According to PET-OMAD-S (machine-learned potential), the (010) face of monoclinic Ge2HfTi (P21/m) (11.4 Å thin film) has an E_surf of 1.65 J m-2.

According to r2SCAN meta-GGA, the (100) face of orthorhombic Ag2GeO3 (Pmmn) (4.6 Å thin film) has an E_surf of 0.87 J m-2.

At the DFT-LDA level, the (110) face of B19 CdMg (4.1 Å thin film) (remark: doubtful: it includes the strain energy of another functional's geometry) shows an E_surf of 0.89 J m-2.

According to DFT-LDA, the (001) face of orthorhombic Mg4O5Zn (Immm) (14.8 Å thin film) has an E_surf of 2.54 J m-2.